Calculated properties

Compound & Case & Method & Remark & Result \\
\hline
the reaction SiHOC(CH3)(CHC(CH3)(O))* → SiOC(CH3)(CHC(CH3)(O))* + H* on Rh(211) & - & r2SCAN+rVV10//rev-vdW-DF2 & not checked against measurements; a bond is so stretched that an adsorbate may be little more than its pieces; the slab's lower magnetic state isn't used & reaction energy (each species adsorbed separately) -1.13 eV \\
reaction Ta(N(CH3)2)2(NH)* + H* → Ta(N(CH3)2)(NH)* + HN(CH3)2* on N-terminated ε-TaN(10-11) & - & rev-vdW-DF2 & this method puts whole depositions too far uphill & reaction energy (each species adsorbed separately) 1.22 eV \\
reaction Ir(acac)3* + H* → Ir(acac)2* + Hacac* on Al/Ir-terminated IrAl(110) & Hacac: acetylacetone (enol), acac: acetylacetonate & optB88-vdW//rev-vdW-DF2 & this method puts whole depositions too far uphill & reaction energy (each species adsorbed separately) -1.67 eV \\
H elimination from adsorbed cyclo[CH(SiH3)CHCHCHCH] to adsorbed cyclo[CH(SiH2)CHCHCHCH] plus adsorbed H on the Si-terminated Mo3Si(110) surface & - & rev-vdW-DF2 & not checked against measurements & reaction energy (each species adsorbed separately) 0.16 eV \\
otherwise clean Si(001)-2×1 under +3.0% in-plane strain & reaction PH2* → PH* + H* (decomposition of an adsorbed fragment; the group's H moves to a surface Si atom that is two bonds from its site, and its P atom bonds to a surface Si atom that is two bonds from its site) at the two atoms of one dimer (Si-PH2 and Si-H), 2.51 nm² supercell & RPBE//r2SCAN+rVV10 & not checked against measurements; a bare dimer is flat rather than buckled in some state; on this stretched face a flat dimer may be lower & reaction energy (to the product, at the best site found) -0.28 eV \\
AlCl2* → AlCl* + Cl* on Mo(321) & - & optB88-vdW//rev-vdW-DF2 & this method puts whole depositions too far uphill & reaction energy (each species adsorbed separately) -0.81 eV \\
the reaction Al(N(CH3)2)2Cl* → Al(N(CH3)2)Cl* + N(CH3)2* on Al-terminated γ-TiAl(110) & - & rev-vdW-DF2 & this method puts whole depositions too far uphill & reaction energy (each species adsorbed separately) 0.13 eV \\
surface reaction WO2Cl2* + B* ⟶ WO2Cl* + BCl* on the W(110) slab & - & optB88-vdW//rev-vdW-DF2 & this method puts whole depositions too far uphill; a pose with a barely broken bond is lower & reaction energy (each species adsorbed separately) -0.10 eV \\
breakup of surface-bound CH3CHCH3 into surface-bound CH3CCH3 and H fragments on (021)-oriented, Si-terminated C49 TiSi2 (crystal axes chosen so that a < c < b) & - & rev-vdW-DF2 & not checked against measurements & reaction energy (each species adsorbed separately) 0.61 eV \\
the reaction CHNH* → CH* + NH* on Si-terminated tetragonal WSi2(112) & - & r2SCAN+rVV10//rev-vdW-DF2 & not checked against measurements; the surface itself rearranges & reaction energy (each species adsorbed separately) -1.26 eV \\
the reaction SiF2CH3* → SiFCH3* + F* on Ru/Si-terminated CsCl-type RuSi(110) & - & r2SCAN+rVV10//rev-vdW-DF2 & not checked against measurements & reaction energy (each species adsorbed separately) 0.71 eV \\
elementary step SiH(CH3)3* + * → SiH(CH3)2* + CH3* on Ir(111) & - & optB88-vdW//rev-vdW-DF2 & not checked against measurements & reaction energy (each species adsorbed separately) -0.80 eV \\